Computed values

| Compound | System | Method | Remark | Result |
|---|---|---|---|---|
| wurtzite AlN with Ga on 16.7% of the cation sites and Y on 16.7% of the cation sites | stress-free, one quasi-random Al32Ga8Y8N48 cell | GGA-PBEsol | the same calculation in r2SCAN+rVV10 missed its lab check | thickness-extensional coupling factor squared, k_t² 9.5 % |
| cyclo[C(C)CCHC(CC)CHCH] adsorbed on Ru(0001) | - | RPBE//rev-vdW-DF2 | the same calculation in rev-vdW-DF2 missed its lab check | ΔEf [CH4(g)/H2(g) reference] 13.24 eV |